First-principles data

r2SCAN meta-GGA predicts that monoclinic cesium sodium nickel fluoride (Cs2NaNi3F12) (C2/m) has a largest local spin magnetic moment μ_spin of 0.920 Bohr magnetons.
LDA (VWN) predicts that hexagonal molybdenum mononitride (MoN) (P6_3/mmc) has a DOS near EF (about ±0.2 eV) of 0.395 states/eV per atom.